First-principles data

formula; system; method; remark; result
two-atom system of uncharged In and Ba in free space; lowest-energy spin-unrestricted solution found; scalar-relativistic r2SCAN; spin-contaminated, so the true ground state's may differ; "N↑ − N↓ at 0.6 Å separation 1; N↑ − N↓ at 0.9 Å separation 1"
an isolated pair of neutral H and In atoms; lowest electronic state found, spin-unrestricted; scalar-relativistic r2SCAN; -; "N↑ − N↓ at 0.05 Å separation 2; N↑ − N↓ at 0.07 Å separation 2; N↑ − N↓ at 0.1 Å separation 2; N↑ − N↓ at 0.125 Å separation 2; N↑ − N↓ at 0.15 Å separation 2; N↑ − N↓ at 0.2 Å separation 2"
two-atom system of uncharged Ga and Zr in free space; lowest-energy spin-unrestricted solution found; scalar-relativistic r2SCAN; -; "N↑ − N↓ at 1.3 Å separation 1; N↑ − N↓ at 1.4 Å separation 1; N↑ − N↓ at 1.5 Å separation 1; N↑ − N↓ at 1.6 Å separation 1; N↑ − N↓ at 1.8 Å separation 1; N↑ − N↓ at 2 Å separation 5"
two-atom system of uncharged Cl and Hg in free space; lowest-energy spin-unrestricted solution found; scalar-relativistic PBE0; unlike r2SCAN's; "N↑ − N↓ at 0.35 Å separation 1; N↑ − N↓ at 0.4 Å separation 1"
two-atom system of uncharged Al and K in free space; lowest-energy spin-unrestricted solution found; scalar-relativistic r2SCAN; -; "N↑ − N↓ at 0.4 Å separation 2; N↑ − N↓ at 0.45 Å separation 2; N↑ − N↓ at 0.9 Å separation 2; N↑ − N↓ at 1 Å separation 2; N↑ − N↓ at 1.1 Å separation 2; N↑ − N↓ at 1.2 Å separation 2"
two-atom system of uncharged B and Hf in free space; lowest-energy spin-unrestricted solution found; scalar-relativistic r2SCAN; -; "N↑ − N↓ at 1.6 Å separation 1; N↑ − N↓ at 1.8 Å separation 3"
two-atom system of uncharged Mo and Tc in free space; lowest-energy spin-unrestricted solution found; scalar-relativistic LDA; unlike r2SCAN's; "N↑ − N↓ at 0.3 Å separation 1; N↑ − N↓ at 0.5 Å separation 1"
two-atom system of uncharged Zr and Hg in free space; lowest-energy spin-unrestricted solution found; scalar-relativistic r2SCAN; spin-contaminated, so the true ground state's may differ; N↑ − N↓ at 0.45 Å separation 2
an isolated pair of neutral O and Ru atoms; lowest electronic state found, spin-unrestricted; scalar-relativistic ωB97M-V; unlike r2SCAN's; "N↑ − N↓ at 0.6 Å separation 0.00; N↑ − N↓ at 1.3 Å separation 0.00; N↑ − N↓ at 1.5 Å separation 2"
two-atom system of uncharged Rh and Cd in free space; lowest-energy spin-unrestricted solution found; scalar-relativistic r2SCAN; -; "N↑ − N↓ at 0.8 Å separation 1; N↑ − N↓ at 0.9 Å separation 1; N↑ − N↓ at 1.3 Å separation 1; N↑ − N↓ at 1.4 Å separation 1; N↑ − N↓ at 1.5 Å separation 1; N↑ − N↓ at 1.6 Å separation 1"
an isolated pair of neutral Li and Be atoms; lowest electronic state found, spin-unrestricted; scalar-relativistic r2SCAN; -; "N↑ − N↓ at 2 Å separation 1; N↑ − N↓ at 2.2 Å separation 1"
two-atom system of uncharged Lu and Hf in free space; lowest-energy spin-unrestricted solution found; scalar-relativistic ωB97M-V; unlike r2SCAN's; "N↑ − N↓ at 0.45 Å separation 3; N↑ − N↓ at 1.6 Å separation 1; N↑ − N↓ at 2.4 Å separation 3"